DFT results

Task: estimate the r²SCAN+U result for TcVCl₆ in P31m, no. 157.
Answer: volume 26.0 Å³/atom